Compound & System & Theory & Remark & Result \\
\hline
bare amorphous InGaZnO$_{4}$ substrate & B atom (in a molecule with no bond to the surface; bonded to 4 H and B; one of 2 alike) of intact adsorbed B2H6, surface coverage 0.86 nm⁻² & r²SCAN+rVV10 & one small patch, and a learned potential made the glass; at best metastable, as a reacted form is lower & minimum B–H bond length 1.18 Å; largest bond length d(B–H) 1.37 Å; B–B bond length 1.73 Å; height along the surface normal, measured from the adsorbate-free slab's topmost heavy atom 1.4 Å \\
single-layer GaS on top of polar single-layer α-In$_{2}$Se$_{3}$ & cells: 2×2 on √3×√3, twist: 30°, polar layer: strained to match, dipole away from GaS, sixfold side at the interface & optB86b-vdW & not checked against measurements & calculated E$_{gap}$ 0.6 eV \\